DFT results

Task: estimate the PBE+D3(BJ) result for trigonal ordered MoS0.5Se1.5 [P-3m1] (P-3m1 atomic arrangement with 5% mixed pairs).
Answer: total-energy difference E − E(ordered P-6m2) -1.292 meV/atom

Task: estimate the MACE-MPA-0+D3(BJ) (machine-learned potential) result for trigonal Y2CdSe4 [P3m1] (P3m1 atomic arrangement with 75% mixed pairs).
Answer: total-energy difference E − E(ordered P-6m2) 33.41 meV/atom

Q: What does r²SCAN give for trigonal ordered NiSe0.25Te0.75 [P-3m1] (P-3m1 atomic arrangement with 50% mixed pairs) (remark: doubtful: it includes the strain energy of another functional's geometry)?
A: The total-energy difference E − E(ordered P-6m2) is -0.828 meV/atom.

Task: estimate the HSE06+D3(BJ) result for trigonal GeHfO4 [P-3m1] (P3m1 atomic arrangement with 38% mixed pairs) (remark: doubtful: it includes the strain energy of another functional's geometry).
Answer: total-energy difference E − E(ordered P-6m2) 68.10 meV/atom

Q: What does SCAN give for hexagonal WMo2N3 [P63/mmc] (remark: doubtful: it includes the strain energy of another functional's geometry)?
A: The total-energy difference E − E(ordered P-6m2) is -2.685 meV/atom.

Q: What does GGA-PBEsol give for GeTiO4 [P-3m1] (P-3m1 order with 25% unlike pairs)?
A: The total-energy difference E − E(ordered P-6m2) is 37.17 meV/atom.

Task: estimate the GGA-PBEsol result for trigonal ordered W0.25Mo0.75N [P-3m1] (remark: doubtful: it includes the strain energy of another functional's geometry).
Answer: total-energy difference E − E(ordered P-6m2) -36.29 meV/atom

Task: estimate the PW91 result for orthorhombic AgRu [Pmma] (remark: doubtful: it includes the strain energy of another functional's geometry).
Answer: total-energy difference E − E(ordered P-6m2) -36.97 meV/atom

Q: What does vdW-DF2 give for orthorhombic HfVN2 [Ama2] (remark: doubtful: it includes the strain energy of another functional's geometry)?
A: The total-energy difference E − E(ordered P-6m2) is -75.13 meV/atom.

Task: estimate the PET-MAD-S 1.6 (machine-learned potential) result for orthorhombic ordered Hf0.5Zr0.5N [Pmmn].
Answer: total-energy difference E − E(ordered P-6m2) 0.405 meV/atom

Task: estimate the GFN1-xTB (tight binding) result for trigonal MoSSe [P-3m1] (remark: doubtful: it relaxed to a cell whose proportions differ from the given one's by over 8%).
Answer: total-energy difference E − E(ordered P-6m2) 24.99 meV/atom

Task: estimate the PBE+D2 result for trigonal MoSeTe [P3m1] (P3m1 atomic arrangement with 14% mixed pairs) (remark: doubtful: it includes the strain energy of another functional's geometry).
Answer: total-energy difference E − E(ordered P-6m2) -2.909 meV/atom

Q: What does LDA give for monoclinic RhCu [Cm] (remark: doubtful: it includes the strain energy of another functional's geometry)?
A: The total-energy difference E − E(ordered P-6m2) is -45.26 meV/atom.

Q: What does MACE-MPA-0 (machine-learned potential) give for VMnAlC [P-3m1] (P3m1 order with 0% unlike pairs)?
A: The total-energy difference E − E(ordered P-6m2) is -51.06 meV/atom.

Task: estimate the GGA-PBEsol result for orthorhombic CoAg [Fdd2] (remark: doubtful: it includes the strain energy of another functional's geometry).
Answer: total-energy difference E − E(ordered P-6m2) -27.61 meV/atom

Q: What does LAK give for orthorhombic NiCu [Pmma] (remark: doubtful: it includes the strain energy of another functional's geometry)?
A: The total-energy difference E − E(ordered P-6m2) is 23.45 meV/atom.

Q: What does LAK give for trigonal ScTaInC [P3m1] (P3m1 atomic arrangement with 33% mixed pairs) (remark: doubtful: it includes the strain energy of another functional's geometry)?
A: The total-energy difference E − E(ordered P-6m2) is -4.710 meV/atom.

Q: What does PET-MAD-S 1.6 (machine-learned potential) give for orthorhombic LiPb [Pmmn]?
A: The total-energy difference E − E(ordered P-6m2) is 13.49 meV/atom.

Task: estimate the LDA result for WSSe [P-3m1] (remark: doubtful: it includes the strain energy of another functional's geometry).
Answer: total-energy difference E − E(ordered P-6m2) -2.248 meV/atom

Task: estimate the MACE-MPA-0+D3(BJ) (machine-learned potential) result for trigonal ordered GaSe0.5S0.5 [P-3m1] (P-3m1 atomic arrangement with 17% mixed pairs).
Answer: total-energy difference E − E(ordered P-6m2) -3.049 meV/atom

Task: estimate the GGA-PBE result for trigonal ZrWAlC [P-3m1] (P3m1 atomic arrangement with 17% mixed pairs) (remark: doubtful: it includes the strain energy of another functional's geometry).
Answer: total-energy difference E − E(ordered P-6m2) 1.981 meV/atom

Task: estimate the GGA-PBE result for orthorhombic ordered Ta0.5Nb0.5C [Imm2] (remark: doubtful: it includes the strain energy of another functional's geometry).
Answer: total-energy difference E − E(ordered P-6m2) 0.654 meV/atom

Q: What does RPBE give for LaIr3GeSi [P63/mmc] (remark: doubtful: it includes the strain energy of another functional's geometry)?
A: The total-energy difference E − E(ordered P-6m2) is 7.411 meV/atom.

Task: estimate the LDA result for Fe3SSe2 [P-3m1] (remark: doubtful: it includes the strain energy of another functional's geometry).
Answer: total-energy difference E − E(ordered P-6m2) -7.065 meV/atom